Q: What does r2SCAN+rVV10 give for the band of the bend of OH bonded to Zr (mixed with the motion of the slab's own bonds; torsion of OH bonded to Si; one mode per cell) at the reacting site before the step Zr-O-H* + HfCl4 → Zr-O-HfCl3* + HCl (earlier: ZrCl4 binds at O-H and loses Cl as HCl, then H2O replaces the grafted group's Cl with OH, releasing HCl (three times)) on (101) surface of α-cristobalite SiO₂ with 4.9 Q³ silanols/nm² (cell covering 1.6 square nanometres) (remark: not checked against measurements; less sure, as it couples to atoms that were held)?
A: The out-of-plane IR intensity per cell is 0.6 km/mol.